Computed values

Formula & Symmetry & Case & Method & Result & observed \\
\hline
As2GaAlN4 & P3m1, #156 & fixed In2GaAlN4 cell & r²SCAN & density of states within about 0.2 eV of the Fermi level 0.242 states/eV per atom & - \\
ReO3-type WO3 & - & biaxially strained by +1.5% in the (110) plane, cell otherwise fixed & rVV10 & calculated smallest direct gap 1.569 eV & unstrained WO3 (P21/c): smallest direct gap 3.5 eV (direct optical gap, photoelectrochemical) \\